1. Al4V2O9 in P-3c1: DFT-HSE06 calculated Eg 2.62 eV